First-principles data

Task: estimate the HISS+SOC result for Cu2HgSiSe4 [I-42m] (-4.5% equibiaxial strain in (001)).
Answer: average volume per atom 21.6 Å^3/atom